PBE+D3(BJ) run on HfTe₂ (P-3m1), vanadium atom occupying a Hf lattice site, 1 out of 9 finished: spin polarization near the Fermi level = 24.28 %
DFT-PBEsol run on B20 MnGe(001), 4.7 Å thick film finished: spin polarization near the Fermi level = -24.63 %, largest atomic spin magnetic moment = 2.752 μB